* AcGe3 (10-12) surface [P63/mmc]: r2SCAN meta-GGA surface energy γ 0.54 J m⁻²
* Hf3Ta5C6N3 [P-31m], (2-1-14) surface: r2SCAN meta-GGA surface energy γ 1.52 J m⁻²
* FeNiSb6 (110) surface [Pn-3], no spin: r2SCAN meta-GGA surface energy γ 0.91 J m⁻²
* L10 CdPd (101) surface: r2SCAN meta-GGA surface energy γ 1.09 J m⁻²
* Rh2Bi [P63/mmc], (10-12) surface: r2SCAN+rVV10 surface energy γ 1.17 J m⁻²
* Mg16S3Se12Te (10-10) surface [P63/mmc]: r2SCAN meta-GGA surface energy γ 0.65 J m⁻²
* BrN3Sc4 (0001) surface [P3m1]: r2SCAN meta-GGA surface energy γ 0.03 J m⁻²
* Ac3P2S (010) surface [Immm]: r2SCAN+rVV10 surface energy γ 0.79 J m⁻²